Calculated properties

crystal, space group, system, theory, calculated band-gap energy [eV], experimental value
rhombohedral MgSnS3O12, R3, no spin, r2SCANh, 5.05, -
chalcopyrite ZnSiP2, I-42d, -, DD-RSH-CAM with spin-orbit coupling, 2.05, "band gap 2.07 eV (chalcopyrite, 298 K, pseudodirect, possibly indirect)"